Calculated properties

formula & space group & theory & remark & excess enthalpy over a mechanical mixture of C222 HfZr$_2$TiO$_8$ and C222 HfZr$_2$TiS$_8$ [meV per atom] \\
\hline
ordered Hf$_{0.25}$Zr$_{0.5}$Ti$_{0.25}$SO & C2 & r2SCAN & doubtful: the cell and its end members may not have kept one structure & 204.8 \\